At the HSE06 hybrid DFT level, the complex formed by a C-for-Al substitution and a Si-for-Al substitution in alpha-aluminum oxide (R3̄c, #167) (charge -1, spin 1/2, about C1 symmetry, nucleus: Al with 6 O at 1.83 to 2.10 Å, 3.13 Å from the atom with the most spin) (remark: the isotropic part lacks core polarization) shows a ²⁷Al principal hyperfine constant Aii (smallest in magnitude) of 11.7 MHz, a principal ²⁷Al hyperfine coupling of second-largest magnitude of 11.9 MHz and a ²⁷Al principal hyperfine constant Aii (largest in magnitude) of 16.3 MHz.

According to r2SCAN meta-GGA, TiN (Fm-3m) (under a constant hydrostatic pressure of 8 GPa, in tension along [111], other stresses relaxed, stress and strain counted from the hydrostatic state) (remark: past the first instability in r2SCAN) has a lateral strain in the [11̄0] direction at 17.5% elongation of -3.3 %.